Simulation summary

1. orthorhombic Sr2Si in Pnma: hybrid DFT (HSE06) calculated energy gap 0.81 eV
2. CsNaFeO3 in Cmcm: r²SCAN+U calculated energy gap 0.37 eV